First-principles data

crystal	symmetry	system	method	result
cubic plutonium telluride PuTe(110) surface	Fm-3m	d_slab = 6.5 Å	PBEsol	mean NN distance 3.054 Å; film thickness measured between the outermost atomic centers 4.521 Å; smallest interatomic separation 3.019 Å
monoclinic copper zirconium sulfide Cu2ZrS3(110) surface	C2/m	d_slab = 10.9 Å	PBEsol	specific surface energy 0.62 J/m²